Relaxed structures from a DFT study of CH2CCH adsorbed on Mo/Si-terminated tetragonal MoSi2(110)

They can include metastable forms and reference structures, such as a clean host or a free molecule. Learned potentials proposed many of the starting structures, and made any amorphous part.

A slab (C3H3Mo28Si56), relaxed in rev-vdW-DF2 with the first 42 atoms held:
90
Lattice="12.0174 0 0 -6.0044 10.4182 0 0 0 22.5" pbc="T T F"
Si 10.746 0.245 6
Mo 8.155 0.744 6
Si 5.564 1.243 6
Si 3.021 1.733 6
Mo 0.43 2.232 6
Si 9.857 2.732 6
Si 7.314 3.222 6
Mo 4.723 3.721 6
Si 2.132 4.22 6
Si -0.411 4.71 6
Mo -3.002 5.209 6
Si 6.424 5.708 6
Si 3.881 6.198 6
Mo 1.29 6.697 6
Si -1.301 7.197 6
Si -3.844 7.686 6
Mo 5.583 8.186 6
Si 2.992 8.685 6
Si 0.449 9.175 6
Mo -2.142 9.674 6
Si -4.733 10.173 6
Mo 0 0 8.274
Si 9.426 0.499 8.274
Si 6.884 0.989 8.274
Mo 4.293 1.488 8.274
Si 1.702 1.988 8.274
Si -0.841 2.477 8.274
Mo 8.585 2.977 8.274
Si 5.994 3.476 8.274
Si 3.451 3.966 8.274
Mo 0.86 4.465 8.274
Si -1.731 4.964 8.274
Si 7.744 5.454 8.274
Mo 5.153 5.953 8.274
Si 2.562 6.452 8.274
Si 0.019 6.942 8.274
Mo -2.572 7.441 8.274
Si 6.854 7.941 8.274
Si 4.312 8.431 8.274
Mo 1.721 8.93 8.274
Si -0.871 9.429 8.274
Si -3.413 9.919 8.274
Mo 8.146 0.744 10.52
Mo 0.422 2.237 10.503
Mo 4.723 3.724 10.511
Mo 9.017 5.196 10.5
Mo 1.299 6.69 10.504
Mo 5.589 8.188 10.52
Si 0.462 9.162 10.539
Si -4.751 10.183 10.547
Si 10.728 0.249 10.559
Si 5.566 1.254 10.592
Si 3.022 1.745 10.586
Si 9.85 2.729 10.567
Si 7.308 3.222 10.566
Si 2.14 4.219 10.558
Si -0.417 4.71 10.557
Si 6.43 5.708 10.556
Si 3.886 6.202 10.568
Si -1.3 7.179 10.579
Si -3.838 7.674 10.6
Si 3.007 8.681 10.565
Mo -2.144 9.672 10.614
Mo 11.977 0.035 12.704
Mo 8.577 2.993 12.719
Mo 0.863 4.459 12.696
Mo 5.174 5.954 12.71
Mo 1.737 8.906 12.699
Si 9.374 0.501 12.836
Mo 4.286 1.533 12.8
Si 1.636 2.017 12.788
Si -0.829 2.503 12.813
Si 5.954 3.472 12.809
Si 3.48 3.99 12.813
Si -1.75 4.963 12.802
Si 7.776 5.475 12.789
Si 2.553 6.446 12.828
Si 0.086 6.904 12.804
Mo -2.547 7.432 12.79
Si 4.351 8.435 12.844
Si -0.729 9.418 12.806
Si 6.912 0.986 12.861
Si 6.832 7.953 12.857
Si -3.596 9.95 12.854
C -1.788 8.919 14.318
C -2.489 10.201 14.362
C 3.767 0.939 15.103
H -1.232 8.58 15.208
H 2.966 1.667 15.267
H 4.561 0.936 15.858

A slab (C3H3Mo28Si56), relaxed in rev-vdW-DF2 with the first 42 atoms held:
90
Lattice="12.0174 0 0 -6.0044 10.4182 0 0 0 22.5" pbc="T T F"
Si 10.746 0.245 6
Mo 8.155 0.744 6
Si 5.564 1.243 6
Si 3.021 1.733 6
Mo 0.43 2.232 6
Si 9.857 2.732 6
Si 7.314 3.222 6
Mo 4.723 3.721 6
Si 2.132 4.22 6
Si -0.411 4.71 6
Mo -3.002 5.209 6
Si 6.424 5.708 6
Si 3.881 6.198 6
Mo 1.29 6.697 6
Si -1.301 7.197 6
Si -3.844 7.686 6
Mo 5.583 8.186 6
Si 2.992 8.685 6
Si 0.449 9.175 6
Mo -2.142 9.674 6
Si -4.733 10.173 6
Mo 0 0 8.274
Si 9.426 0.499 8.274
Si 6.884 0.989 8.274
Mo 4.293 1.488 8.274
Si 1.702 1.988 8.274
Si -0.841 2.477 8.274
Mo 8.585 2.977 8.274
Si 5.994 3.476 8.274
Si 3.451 3.966 8.274
Mo 0.86 4.465 8.274
Si -1.731 4.964 8.274
Si 7.744 5.454 8.274
Mo 5.153 5.953 8.274
Si 2.562 6.452 8.274
Si 0.019 6.942 8.274
Mo -2.572 7.441 8.274
Si 6.854 7.941 8.274
Si 4.312 8.431 8.274
Mo 1.721 8.93 8.274
Si -0.871 9.429 8.274
Si -3.413 9.919 8.274
Mo 8.163 0.747 10.501
Mo 0.422 2.24 10.493
Mo 4.722 3.719 10.535
Mo 9.009 5.197 10.502
Mo 1.288 6.699 10.51
Mo 5.583 8.188 10.512
Si 3.004 8.683 10.548
Si 10.744 0.248 10.555
Si 5.571 1.241 10.583
Si 3.034 1.732 10.599
Si 9.858 2.732 10.551
Si 7.304 3.221 10.57
Si 2.134 4.223 10.559
Si -0.417 4.713 10.553
Si 6.425 5.711 10.564
Si 3.881 6.204 10.563
Si -1.304 7.182 10.573
Si -3.849 7.685 10.576
Si 0.454 9.184 10.561
Mo -2.136 9.688 10.611
Si -4.727 10.182 10.572
Mo -0.003 0.03 12.696
Si 1.628 2.019 12.747
Mo 8.59 2.958 12.699
Mo 0.86 4.47 12.702
Mo 5.151 5.969 12.713
Mo -2.604 7.357 12.708
Mo 1.754 8.944 12.681
Si 9.426 0.5 12.816
Si 6.929 0.981 12.791
Si -0.844 2.485 12.801
Si 3.459 3.985 12.834
Si -1.754 4.938 12.797
Si 7.746 5.406 12.808
Si 2.556 6.47 12.796
Si 0.055 6.886 12.841
Si 6.826 7.936 12.835
Si 4.339 8.45 12.816
Mo 4.268 1.579 12.861
Si 5.98 3.509 12.868
Si -0.772 9.19 12.903
Si -3.525 9.846 13.02
C -1.162 10.292 14.338
C 3.467 0.226 14.454
C 3.181 1.49 15.025
H 5.575 0.156 15.107
H 2.145 1.827 15.148
H 3.888 1.926 15.739

A slab (C3H3Mo28Si56), relaxed in rev-vdW-DF2 with the first 42 atoms held:
90
Lattice="12.0174 0 0 -6.0044 10.4182 0 0 0 22.5" pbc="T T F"
Si 10.746 0.245 6
Mo 8.155 0.744 6
Si 5.564 1.243 6
Si 3.021 1.733 6
Mo 0.43 2.232 6
Si 9.857 2.732 6
Si 7.314 3.222 6
Mo 4.723 3.721 6
Si 2.132 4.22 6
Si -0.411 4.71 6
Mo -3.002 5.209 6
Si 6.424 5.708 6
Si 3.881 6.198 6
Mo 1.29 6.697 6
Si -1.301 7.197 6
Si -3.844 7.686 6
Mo 5.583 8.186 6
Si 2.992 8.685 6
Si 0.449 9.175 6
Mo -2.142 9.674 6
Si -4.733 10.173 6
Mo 0 0 8.274
Si 9.426 0.499 8.274
Si 6.884 0.989 8.274
Mo 4.293 1.488 8.274
Si 1.702 1.988 8.274
Si -0.841 2.477 8.274
Mo 8.585 2.977 8.274
Si 5.994 3.476 8.274
Si 3.451 3.966 8.274
Mo 0.86 4.465 8.274
Si -1.731 4.964 8.274
Si 7.744 5.454 8.274
Mo 5.153 5.953 8.274
Si 2.562 6.452 8.274
Si 0.019 6.942 8.274
Mo -2.572 7.441 8.274
Si 6.854 7.941 8.274
Si 4.312 8.431 8.274
Mo 1.721 8.93 8.274
Si -0.871 9.429 8.274
Si -3.413 9.919 8.274
Mo 8.158 0.744 10.514
Mo 0.425 2.229 10.523
Si 7.332 3.218 10.532
Si 2.115 4.223 10.532
Mo -3.001 5.209 10.523
Mo 1.293 6.697 10.517
Mo 5.585 8.197 10.501
Mo -2.14 9.682 10.524
Si 10.745 0.243 10.569
Si 5.577 1.234 10.565
Si 3.006 1.73 10.566
Si 9.86 2.731 10.575
Mo 4.722 3.715 10.572
Si -0.415 4.71 10.575
Si 6.425 5.718 10.575
Si 3.885 6.206 10.576
Si -1.297 7.197 10.567
Si -3.843 7.69 10.56
Si 2.994 8.685 10.56
Si 0.444 9.174 10.573
Si -4.729 10.168 10.576
Mo 8.574 2.977 12.719
Mo 0.872 4.455 12.717
Mo -2.569 7.452 12.706
Mo 1.725 8.927 12.71
Mo 6.002 10.391 12.72
Si 9.404 0.499 12.832
Si 6.941 0.952 12.829
Mo 4.299 1.51 12.767
Si 1.631 1.961 12.839
Si 6.103 3.475 12.802
Si 3.347 3.997 12.803
Si -1.755 4.969 12.85
Si 7.805 5.473 12.848
Mo 5.151 5.937 12.761
Si 2.506 6.476 12.844
Si 0.043 6.939 12.837
Si 6.831 7.936 12.798
Si 4.326 8.407 12.794
Si -0.915 9.434 12.847
Si -0.814 2.467 12.854
Si -3.363 9.907 12.853
C 4.587 3.053 14.247
C 4.872 4.44 14.325
C 4.364 1.866 15.013
H 4.967 4.877 15.334
H 5.217 1.443 15.556
H 3.414 1.78 15.553

A slab (C3H3Mo28Si56), relaxed in rev-vdW-DF2 with the first 42 atoms held:
90
Lattice="12.0174 0 0 -6.0044 10.4182 0 0 0 22.5" pbc="T T F"
Si 10.746 0.245 6
Mo 8.155 0.744 6
Si 5.564 1.243 6
Si 3.021 1.733 6
Mo 0.43 2.232 6
Si 9.857 2.732 6
Si 7.314 3.222 6
Mo 4.723 3.721 6
Si 2.132 4.22 6
Si -0.411 4.71 6
Mo -3.002 5.209 6
Si 6.424 5.708 6
Si 3.881 6.198 6
Mo 1.29 6.697 6
Si -1.301 7.197 6
Si -3.844 7.686 6
Mo 5.583 8.186 6
Si 2.992 8.685 6
Si 0.449 9.175 6
Mo -2.142 9.674 6
Si -4.733 10.173 6
Mo 0 0 8.274
Si 9.426 0.499 8.274
Si 6.884 0.989 8.274
Mo 4.293 1.488 8.274
Si 1.702 1.988 8.274
Si -0.841 2.477 8.274
Mo 8.585 2.977 8.274
Si 5.994 3.476 8.274
Si 3.451 3.966 8.274
Mo 0.86 4.465 8.274
Si -1.731 4.964 8.274
Si 7.744 5.454 8.274
Mo 5.153 5.953 8.274
Si 2.562 6.452 8.274
Si 0.019 6.942 8.274
Mo -2.572 7.441 8.274
Si 6.854 7.941 8.274
Si 4.312 8.431 8.274
Mo 1.721 8.93 8.274
Si -0.871 9.429 8.274
Si -3.413 9.919 8.274
Mo 8.155 0.744 10.511
Mo 0.435 2.235 10.5
Mo 4.72 3.709 10.513
Mo -2.971 5.196 10.473
Mo 1.286 6.696 10.499
Si -1.291 7.192 10.548
Mo -2.142 9.677 10.511
Si 10.742 0.248 10.578
Si 5.567 1.245 10.564
Si 3.018 1.732 10.563
Si 9.856 2.728 10.562
Si 7.323 3.241 10.58
Si 2.13 4.22 10.563
Si -0.417 4.708 10.553
Si 6.455 5.699 10.63
Si 3.871 6.191 10.555
Si -3.843 7.65 10.571
Mo 5.574 8.17 10.614
Si 2.991 8.675 10.579
Si 0.443 9.177 10.558
Si -4.727 10.173 10.572
Mo 0.015 0.076 12.713
Mo 4.296 1.497 12.718
Mo 8.581 2.974 12.731
Mo 0.841 4.468 12.71
Mo 5.09 5.906 12.74
Mo -2.548 7.43 12.684
Mo 1.701 8.934 12.707
Si 9.401 0.532 12.824
Si 6.888 0.987 12.793
Si 1.679 2.015 12.795
Si -0.823 2.493 12.779
Si 6.004 3.524 12.8
Si 3.449 3.957 12.799
Si -1.797 4.972 12.791
Si 2.516 6.46 12.798
Si 0.041 6.94 12.801
Si -0.895 9.422 12.807
Si -3.378 9.946 12.823
Si 6.996 8.003 12.871
Si 4.234 8.546 13.008
Si 7.831 5.435 13.391
C 6.197 7.118 14.336
C 4.826 7.425 14.429
C 7.063 6.12 15.07
H 4.17 7.14 15.263
H 6.484 5.362 15.622
H 7.805 6.577 15.747
